First-principles data

AlAsO₄ (#14) / a fit to the RPA's screening (on r2SCAN's bands) / range-separation parameter μ: 1.41 Å⁻¹
InAl₃O₆ (#146) / a fit to the RPA's screening (on r2SCAN's bands) / range-separation parameter μ: 1.49 Å⁻¹
AlP (Fd-3) / a fit to the RPA's screening (on r2SCAN's bands) / range-separation parameter μ: 0.98 Å⁻¹
SiAs₂Te₄ (#84) / a fit to the RPA's screening (on r2SCAN's bands) / range-separation parameter μ: 1.13 Å⁻¹
HgAlSiO₄(OH) (#62) / a fit to the RPA's screening (on r2SCAN's bands) / range-separation parameter μ: 1.45 Å⁻¹
SeO2 (Pbcm) / a fit to the RPA's screening (on r2SCAN's bands) / range-separation parameter μ: 1.32 Å⁻¹
AlNb₃O₆ (#182) / a fit to the RPA's screening (on r2SCAN's bands) / range-separation parameter μ: 1.42 Å⁻¹
CdGeN₂ (#122) / a fit to the RPA's screening (on r2SCAN's bands) / range-separation parameter μ: 1.40 Å⁻¹
rutile SnO₂ (#136) / a fit to the RPA's screening (on r2SCAN's bands) / range-separation parameter μ: 1.44 Å⁻¹
Ca₂MgCdS₄ (#123) / a fit to the RPA's screening (on r2SCAN's bands) / range-separation parameter μ: 1.28 Å⁻¹
Ca₂Y₂Te₅ (#164) / a fit to the RPA's screening (on r2SCAN's bands) / range-separation parameter μ: 1.18 Å⁻¹
Mg₄Se₃S (#221) / a fit to the RPA's screening (on r2SCAN's bands) / range-separation parameter μ: 1.24 Å⁻¹
MgS₂O₇ (#2) / a fit to the RPA's screening (on r2SCAN's bands) / range-separation parameter μ: 1.40 Å⁻¹
HfSn₂S₆ (#162) / a fit to the RPA's screening (on r2SCAN's bands) / range-separation parameter μ: 1.27 Å⁻¹
CuHgBeAlTe₄ (#82) / a fit to the RPA's screening (on r2SCAN's bands) / range-separation parameter μ: 1.18 Å⁻¹
KTaSe₃ (#62) / a fit to the RPA's screening (on r2SCAN's bands) / range-separation parameter μ: 1.18 Å⁻¹